DFT results

| Compound | System | Method | Remark | d(C–H) for the bond broken by the reaction [Å] | Mayer bond order (MBO) of the C–H bond cleaved during the reaction | Separation of the oxygen and hydrogen atoms between which the reaction forms a bond [Å] | Mayer bond order of the O–H bond formed in the reaction |
|---|---|---|---|---|---|---|---|
| reactant complex of the gas-phase abstraction Ni(tmeda)Cl2 + OH → Ni(CH3N(CH2)CH2CH2N(CH3)CH3)Cl2 + H2O | doublet; tmeda: tetramethylethylenediamine | ωB97X-D3(BJ) | spin-contaminated | 1.09 | 0.95 | 2.12 | 0.00 |